Simulation summary

| formula | case | method | remark | result |
|---|---|---|---|---|
| the reaction Si3H8* → SiH3SiH2* + SiH3* on Si-terminated CoSi2(111) precovered with 9.0 Cl per nm² | 1.12 nm² cell | harmonic transition-state theory on RPBE//rev-vdW-DF2 | the surface itself rearranges; may include a further rebuilding of the surface; only an estimate, as no saddle converged; the reactant is unbound in this method, so this means little | log10 of the forward rate constant in s⁻¹ at 200 °C -31.1; log10 of the forward rate constant in s⁻¹ at 300 °C -24.0; log10 of the forward rate constant in s⁻¹ at 400 °C -18.9 |
| bond-breaking step MoOF4* → MoOF3* + F* on oxygen-precovered molybdenum (110), 10.7 O nm⁻² | surface cell area 1.12 nm² | harmonic transition-state theory on optB88-vdW//rev-vdW-DF2 | the same calculation in rev-vdW-DF2 missed its lab check on clean surfaces' barriers; the layer rearranges into a higher form than its reference, and a lower one may exist; an adsorbed state may be short-lived; the layer has a lower arrangement that the search missed | log10 of the forward rate constant in s⁻¹ at 200 °C 10.2; log10 of the forward rate constant in s⁻¹ at 300 °C 10.8; log10 of the forward rate constant in s⁻¹ at 400 °C 11.2 |
| bond-breaking step RuOF4* → RuF4* + O* on silicon-precovered ruthenium (0001), 11.8 Si nm⁻² | surface cell area 1.02 nm² | harmonic transition-state theory on optB88-vdW//rev-vdW-DF2 | the same calculation in rev-vdW-DF2 missed its lab check on clean surfaces' barriers; the surface itself rearranges; an adsorbed state may be short-lived; it may split as it lands; the layer has a lower arrangement that the search missed; no saddle was found on the path; may be too fast, as any rise to the separated fragments isn't counted; further bonds break past the saddle | log10 of the forward rate constant in s⁻¹ at 200 °C 13.0; log10 of the forward rate constant in s⁻¹ at 300 °C 13.1; log10 of the forward rate constant in s⁻¹ at 400 °C 13.1 |
| surface reaction CH3Br* → CH3* + Br* on aluminum-terminated D023-ZrAl3(110) | - | harmonic transition-state theory on r²SCAN+rVV10//rev-vdW-DF2 | the same calculation in rev-vdW-DF2 missed its lab check on barriers | log10 of the forward rate constant in s⁻¹ at 200 °C 12.4; log10 of the forward rate constant in s⁻¹ at 300 °C 12.6; log10 of the forward rate constant in s⁻¹ at 400 °C 12.7; lg(k_rev/s⁻¹) at 300 °C, site-normalised, unit coverages -6.1; base-10 logarithm of the reactive sticking coefficient at 300 °C 0.0 |
| the reaction AlCl3* + NiCl2* → AlCl4* + NiCl* on Al-terminated Ni2Al3(10-11) | - | harmonic transition-state theory on rev-vdW-DF2 | this method missed its lab check on barriers | log10 of the forward rate coefficient in s⁻¹ per surface site at 200 °C, for unit coverages of the reactants 0.7; log10 of the forward rate coefficient in s⁻¹ per surface site at 300 °C, for unit coverages of the reactants 2.7; log10 of the forward rate coefficient in s⁻¹ per surface site at 400 °C, for unit coverages of the reactants 4.1; lg(k_rev/s⁻¹) at 300 °C, site-normalised, unit coverages 7.4 |
| reaction CHCCHCHO* + O* → CHCCHCO* + OH* on the Rh(100) surface | - | harmonic transition-state theory on r²SCAN+rVV10//rev-vdW-DF2 | the same calculation in rev-vdW-DF2 missed its lab check on barriers | log10 of the forward rate coefficient in s⁻¹ per surface site at 200 °C, for unit coverages of the reactants -2.3; log10 of the forward rate coefficient in s⁻¹ per surface site at 300 °C, for unit coverages of the reactants 0.4; log10 of the forward rate coefficient in s⁻¹ per surface site at 400 °C, for unit coverages of the reactants 2.3; lg(k_rev/s⁻¹) at 300 °C, site-normalised, unit coverages 0.2 |
| reaction Ni(acac)2* → Ni(acac)* + acac* on Al/Ni-terminated NiAl(110) precovered with 7.3 CH3 per nm² | 1.64 nm² cell, acac: acetylacetonate | harmonic transition-state theory on optB88-vdW//rev-vdW-DF2 | the same calculation in rev-vdW-DF2 missed its lab check on clean surfaces' barriers; the layer rearranges into a higher form than its reference, and a lower one may exist; getting through the layer probably has a higher barrier; DFT didn't follow the whole path; may be too fast, as any rise to the separated fragments isn't counted | log10 of the forward rate constant in s⁻¹ at 200 °C 9.9; log10 of the forward rate constant in s⁻¹ at 300 °C 10.4; log10 of the forward rate constant in s⁻¹ at 400 °C 10.7; log₁₀ of the reaction probability per gas-surface collision at 300 °C, without blocking by the layer 0.0 |
| Al(CH3)2* + RuCl2(CO)3* -> Al(CH3)2Cl* + RuCl(CO)3* on Al/Ru-terminated RuAl (110) | - | harmonic transition-state theory on optB88-vdW//rev-vdW-DF2 | the same calculation in rev-vdW-DF2 missed its lab check on barriers; the saddle is only one stage's, and another may be higher; the barrier may be too low, as DFT didn't follow the whole path; the barrier may be far too high, as the path may not begin at the reactant's lowest pose; DFT didn't follow the whole path | log10 of the forward rate coefficient in s⁻¹ per surface site at 200 °C, for unit coverages of the reactants -12.3; log10 of the forward rate coefficient in s⁻¹ per surface site at 300 °C, for unit coverages of the reactants -8.2; log10 of the forward rate coefficient in s⁻¹ per surface site at 400 °C, for unit coverages of the reactants -5.3; lg(k_rev/s⁻¹) at 300 °C, site-normalised, unit coverages -13.0 |
| the reaction Ir(C2H4)2(Cp)* + O* → Ir(cyclo[CCHCHCHCH])(C2H4)2* + OH* on Ir(211) precovered with 7.7 O per nm² | 1.82 nm² cell | harmonic transition-state theory on r²SCAN+rVV10//rev-vdW-DF2 | the same calculation in rev-vdW-DF2 missed its lab check on clean surfaces' barriers; the barrier may be too high, as the path starts above the reactants' lowest state; may be too fast, as any rise to the separated fragments isn't counted | log10 of the forward rate coefficient in s⁻¹ per surface site at 200 °C, for unit coverages of the reactants 2.2; log10 of the forward rate coefficient in s⁻¹ per surface site at 300 °C, for unit coverages of the reactants 4.1; log10 of the forward rate coefficient in s⁻¹ per surface site at 400 °C, for unit coverages of the reactants 5.4 |
| CH3C(CH2)NH2(ads) → CH2C(CH2)NH2(ads) + H(ads) on NiSi(010) (Ni/Si termination, b < a < c) | - | harmonic transition-state theory on r²SCAN+rVV10//rev-vdW-DF2 | the same calculation in rev-vdW-DF2 missed its lab check on barriers; a much lower path may exist | log10 of the forward rate constant in s⁻¹ at 200 °C -2.7; log10 of the forward rate constant in s⁻¹ at 300 °C 0.2; log10 of the forward rate constant in s⁻¹ at 400 °C 2.3; lg(k_rev/s⁻¹) at 300 °C, site-normalised, unit coverages 0.3; base-10 logarithm of the reactive sticking coefficient at 300 °C 0.0 |
| formation of CH3* and Br* from CH3Br* on the Mo/N-terminated β-Mo2N(001) slab | - | harmonic transition-state theory on r²SCAN+rVV10//rev-vdW-DF2 | the same calculation in rev-vdW-DF2 missed its lab check on barriers; a structure isn't fully relaxed; may include the slab's own magnetism | log10 of the forward rate constant in s⁻¹ at 200 °C 13.0; log10 of the forward rate constant in s⁻¹ at 300 °C 13.1; log10 of the forward rate constant in s⁻¹ at 400 °C 13.1; lg(k_rev/s⁻¹) at 300 °C, site-normalised, unit coverages -6.3; base-10 logarithm of the reactive sticking coefficient at 300 °C 0.0 |
| loss of one I atom from adsorbed HfI4 to the Hf/N-terminated HfN(100) surface, leaving HfI3* and I* | - | harmonic transition-state theory on rev-vdW-DF2 | this method missed its lab check on barriers | log10 of the forward rate constant in s⁻¹ at 200 °C 5.1; log10 of the forward rate constant in s⁻¹ at 300 °C 6.5; log10 of the forward rate constant in s⁻¹ at 400 °C 7.4; lg(k_rev/s⁻¹) at 300 °C, site-normalised, unit coverages 10.3; base-10 logarithm of the reactive sticking coefficient at 300 °C 0.0 |
| reaction Sc(N(CH3)2)3* → Sc(CH3NCH2)(N(CH3)2)2* + H* on Al/Sc-terminated Al3Sc(111) precovered with 15.3 Al per nm² | surface cell area 2.03 nm² | harmonic transition-state theory on r²SCAN+rVV10//rev-vdW-DF2 | the same calculation in rev-vdW-DF2 missed its lab check on clean surfaces' barriers; the surface itself rearranges; an adsorbed state may be short-lived; the barrier may be far too high, as the path may not begin at the reactant's lowest pose; only an estimate, as no saddle converged; may be too fast, as any rise to the separated fragments isn't counted | log10 of the forward rate constant in s⁻¹ at 200 °C -0.2; log10 of the forward rate constant in s⁻¹ at 300 °C 2.0; log10 of the forward rate constant in s⁻¹ at 400 °C 3.6 |
| the reaction AlH(iPr-amd)* → Al(iPr-amd)* + H* on Al/Cu-terminated θ-CuAl2(101) | iPr-amd: N,N'-diisopropylacetamidinate | harmonic transition-state theory on r²SCAN+rVV10//rev-vdW-DF2 | the same calculation in rev-vdW-DF2 missed its lab check on barriers | log10 of the forward rate constant in s⁻¹ at 200 °C 11.0; log10 of the forward rate constant in s⁻¹ at 300 °C 11.4; log10 of the forward rate constant in s⁻¹ at 400 °C 11.6; lg(k_rev/s⁻¹) at 300 °C, site-normalised, unit coverages 10.3 |